DFT results

Q: What does LAK give for La_Hf in the TiN(001)/m-HfO2(010)/TiN(001) stack (N = 9.4×10¹³ cm⁻², m-HfO2 site coordinated to 6 O, 4.5 Å from the electrode's outermost plane at interface 1) (remark: one site in one model; the defect moves or rebonds away from this site; includes a wider rearrangement of the stack; not checked against measurements)?
A: The defect formation energy at the Fermi energy of the electrode relative to double-hcp lanthanum and hcp hafnium is -1.88 eV.